Calculated properties

formula  symmetry  case  functional  result
PtNiGa(110) surface  C2/m  10.2 Å thick  optPBE-vdW  work function 5.05 eV
ZrCo6Si6  P6/mmm  -  GGA-PBEsol  lattice constant a 4.849 Å; lattice constant c 7.473 Å; density 6.692 g/cm³; mean distance to the nearest neighbour 2.350 Å; shortest distance between two atoms 2.329 Å